First-principles data

According to TPSS, tripotassium phosphide (space group #194) (remark: doubtful) has a hole effective mass (harmonic mean over directions) of 1.665 m_0.
According to DFT-PBE, barium zirconium titanium oxide (Ba2ZrTiO6) (space group #123) (+1.5% biaxial strain in the (001) plane, other dimensions held) (remark: doubtful) has a hole effective mass (harmonic mean over directions) of 1.366 m_0.
At the DFT-PBE level, silver tantalum niobium oxide (Ag2TaNbO6) (space group #146) (+4.5% biaxial strain in the (0001) plane, other dimensions held) shows a hole effective mass (harmonic mean over directions) of 2.437 m_0, a strain energy E_s of 42.96 meV per atom and an average in-plane stress (tensile positive) of 10.43 GPa.
According to LAK, Cs3BrI2 (space group P4/mmm) has a hole effective mass (harmonic mean over directions) of 1.099 m_0.
At the DFT-PBEsol level, hexagonal gadolinium trichloride (-1% uniaxial strain along [0001]) (remark: doubtful) shows a hole effective mass (harmonic mean over directions) of 1.002 m_0.
At the PBE+D3(BJ) level, Li2PNbS6 (space group R3) (+2% uniaxial strain along [1-100], other dimensions held) (remark: doubtful) shows a hole effective mass (harmonic mean over directions) of 1.617 m_0.
According to DFT-r2SCAN, alpha-silver orthovanadate (-2.25% biaxial strain in the (001) plane) has a hole effective mass (harmonic mean over directions) of 1.228 m_0, a strain energy E_s of 2.732 meV per atom and an average in-plane stress (tensile positive) of -1.367 GPa.
At the rev-vdW-DF2 level, ordered Ge2.5Sn0.5N4 (space group #82) (remark: doubtful) shows a hole effective mass (harmonic mean over directions) of 1.730 m_0.
At the DFT-PBE level, LuNbO4 (space group P-4m2) shows a hole effective mass (harmonic mean over directions) of 1.538 m_0.
According to DFT-PBE, LaBiAl2O6 (space group R32) (+1.5% biaxial strain in the (0001) plane, other dimensions held) has a hole effective mass (harmonic mean over directions) of 1.831 m_0, a strain energy E_s of 6.380 meV per atom and an average in-plane stress (tensile positive) of 6.362 GPa.
At the DFT-PBEsol level, tungsten molybdenum oxide (W2MoO9) (space group #65) (+0.8% biaxial strain in the (001) plane) (remark: doubtful: the gap is so narrow that the bands may be inverted) shows a hole effective mass (harmonic mean over directions) of 1.866 m_0.
At the DFT (LDA) level, barium strontium zirconium oxide (BaSrZr2O6) (space group #123) (at 12 GPa) (remark: doubtful) shows a hole effective mass (harmonic mean over directions) of 1.121 m_0.
At the DFT-PBE level, GeSi11 (space group #115) (+3.6% biaxial strain in the (001) plane, other dimensions held) shows a hole effective mass (harmonic mean over directions) of 0.183 m_0, a strain energy E_s of 31.44 meV per atom and an average in-plane stress (tensile positive) of 6.293 GPa.
At the DFT-PBE level, ordered Ga0.25Al0.75N (space group #215) (+1.8% shear strain between [001] and [110]) shows a hole effective mass (harmonic mean over directions) of 0.688 m_0.
At the DFT-PBEsol level, LaBi2O4Cl (space group #123) (+0.75% shear strain between [110] and [001]) shows a hole effective mass (harmonic mean over directions) of 0.993 m_0, a strain energy E_s of 0.017 meV per atom and a shear stress σ_s of 0.092 GPa.
According to DFT-PBE, a nanosheet of In3GaSe3S (-2.4% biaxial strain in its plane) (remark: doubtful) has a hole effective mass (harmonic mean over directions) of 4.928 m_0.